First-principles data

rhombohedral AlCdSbS [R3m, no. 160]
functional: PBEsol
lowest optical phonon at the zone centre (negative if imaginary): 46.02 cm⁻¹

Ni5Ti, (010) surface slab, about 10 Å thick, with gold in place of the outermost nickel
functional: PBEsol
density of states within about 0.2 eV of the Fermi level: 0.615 states/eV per atom

monoclinic Zn4Cd2STeSe4 [Cm, no. 8]
functional: GW (G0W0 from r2SCAN)
calculated band gap: 1.79 eV

plumboselite (Pb3SeO5), Sb-on-Se substitution, site fraction 1/4
functional: r2SCAN+rVV10
substitution energy: 0.27 eV

monoclinic ordered In0.5Ga0.5Se0.625Te0.375 [Pm, no. 6], neutral Ga antisite on the In site (site 1 of 4), supercell of 32 atoms
functional: r2SCAN+D3(BJ)
mean outward shift of the defect site's first shell of neighbours: -0.148 Å
largest shift of a host atom: 0.163 Å

ScIrBi [F-43m]
functional: PET-OMAD-S (machine-learned potential)
volume: 21.8 Å³/atom

Zr2CS MAX phase [P63/mmc], (11-20) surface, 5.1 Å film
functional: r²SCAN
mean distance to the nearest neighbour: 2.330 Å
distance between the film's outermost nuclei: 3.915 Å
shortest distance between two atoms: 2.193 Å

tetragonal AuPd2Hf [P4/mmm, no. 123], neutral Pd antisite on the Hf site, 32-atom host supercell, chemical potentials taken from the elemental phases
functional: MACE-MPA-0 (machine-learned potential)
formation energy: 1.61 eV

Ta5RhPt4 [P4/mmm], (110) surface, 7.9 Å film
functional: HSE06
work function: 4.60 eV

triclinic CdRbGeAs2 [P-1, no. 2], (110) face, 12.5 Å thick layer
functional: HSE06
mean distance to the nearest neighbour: 2.697 Å
distance between the film's outermost nuclei: 10.83 Å
shortest distance between two atoms: 2.436 Å

orthorhombic SnCo2Zr2 [Cmmm, no. 65], (100) face, 7.7 Å thick layer
functional: LDA
density of states within about 0.2 eV of the Fermi level: 0.760 states/eV per atom

monoclinic ordered PtSe1.5Te0.5 [P2_1/m, no. 11], 2D slab, 3 layers thick
functional: LDA
calculated band gap: 0.00 eV